Formula  Method  Shortest interfacial contact distance [angstrom]  Interface dipole [eV]
orthorhombic RuB2 (001) on top of tetragonal Ba2PbO4 (110)  r2SCAN+rVV10  1.44  -0.308
tetragonal Zr5Te4 (110) on top of hexagonal AlN (10-10)  r2SCAN+rVV10  2.47  -0.125
Pm-3m MgAg(100) on Fm-3m CaO(100)  r2SCAN+rVV10  2.13  3.04
I4/mmm In(001) on Fm-3m Cs2ZrCl6(100)  r2SCAN+rVV10  3.51  0.550